DFT results

formula	case	theory	remark	result
amorphous indium gallium zinc oxide with an atomic ratio of In:Ga:Zn = 2:1:2	O atom (neighbours Zn at 1.99 Å (which has 4 O), In at 2.06 Å (5 O), In at 2.14 Å (6 O)), non-defective cell, melt-quench realization 4, spectrum broadened by 1 eV, photon energies calibrated using the experimental ZnO peak	r2SCAN with half a core hole	such values missed their lab check; a learned potential made the glass	O K-edge XANES peak energy (peak 5 of 5) 542.4 eV
non-crystalline In-Ga oxide of metal composition In:Ga = 1:2	O atom (neighbours Ga at 1.85 Å (which has 5 O), Ga at 1.98 Å (5 O), In at 2.23 Å (6 O)), non-defective cell, melt-quench realization 7, spectrum broadened by 1 eV, photon energies calibrated using the experimental ZnO peak	r2SCAN with half a core hole	such values missed their lab check; a learned potential made the glass	O K-edge XANES peak energy (peak 5 of 5) 546.2 eV
low-density a-InGaZnO$_{4}$ (ρ = 5.24 g/cm³)	O atom (neighbours Ga at 1.81 Å (which has 4 O), Zn at 2.01 Å (4 O), In at 2.08 Å (5 O)), non-defective cell, melt-quench realization 8, spectrum broadened by 1 eV, photon energies calibrated using the experimental ZnO peak	r2SCAN with a full core hole	such values missed their lab check; a learned potential made the glass	O K-edge XANES peak energy (peak 5 of 5) 545.8 eV
amorphous indium gallium zinc oxide with an atomic ratio of In:Ga:Zn = 1:4:1	O atom (neighbours Ga at 1.83 Å (which has 4 O), Ga at 1.89 Å (4 O), In at 2.20 Å (5 O)), non-defective cell, melt-quench realization 3, spectrum broadened by 1 eV, photon energies calibrated using the experimental ZnO peak	r2SCAN with half a core hole	such values missed their lab check; a learned potential made the glass	O K-edge XANES peak energy (peak 5 of 5) 545.2 eV
amorphous indium gallium zinc oxide with an atomic ratio of In:Ga:Zn = 2:1:3	O atom (neighbours Zn at 1.95 Å (which has 4 O), Zn at 1.96 Å (4 O), Ga at 1.98 Å (5 O), Zn at 2.09 Å (5 O)), non-defective cell, melt-quench realization 7, spectrum broadened by 1 eV, photon energies calibrated using the experimental ZnO peak	r2SCAN with a full core hole	such values missed their lab check; a learned potential made the glass	O K-edge XANES peak energy (peak 5 of 6) 540.4 eV; O K-edge XANES peak energy (peak 6 of 6) 543.5 eV
amorphous indium gallium zinc oxide with an atomic ratio of In:Ga:Zn = 2:3:1	O atom (neighbours Ga at 1.85 Å (which has 4 O), In at 2.09 Å (5 O), In at 2.14 Å (5 O)), non-defective cell, melt-quench realization 7, spectrum broadened by 1 eV, photon energies calibrated using the experimental ZnO peak	r2SCAN with half a core hole	such values missed their lab check; a learned potential made the glass	O K-edge XANES peak energy (peak 5 of 6) 543.6 eV; O K-edge XANES peak energy (peak 6 of 6) 545.5 eV
amorphous indium gallium zinc oxide with an atomic ratio of In:Ga:Zn = 5:1:3	O atom (neighbours Ga at 2.00 Å (which has 6 O), In at 2.14 Å (6 O), In at 2.19 Å (6 O), In at 2.25 Å (5 O)), non-defective cell, melt-quench realization 6, spectrum broadened by 1 eV, photon energies calibrated using the experimental ZnO peak	r2SCAN with half a core hole	such values missed their lab check; a learned potential made the glass	O K-edge XANES peak energy (peak 5 of 5) 547.2 eV